UFe6Ge6 in P6/mmm | hybrid DFT (HSE06) | magnetic moment per atom 1.37 μ_B/atom